Computed values

| Formula | Space group | System | Method | Remark | Substitution energy E_sub [eV] |
|---|---|---|---|---|---|
| tetragonal NaTaN2 | No. 122 | O dopant on a N site, 1 in 16 | r²SCAN+D3(BJ) | - | -1.3 |
| rhombohedral Cu2Ti3CrS8 | No. 166 | Te dopant on a S site (next to 1 Cu and 3 Ti), 1 in 16 | r²SCAN | not the ground state | 1.7 |